Calculated properties

Q: What does PET-OMat-S (machine-learned potential) give for InB3As2Sb2 (C2)?
A: The polycrystalline transverse sound velocity is 3.062 km s⁻¹ and the Debye temperature from elastic constants is 375.3 K.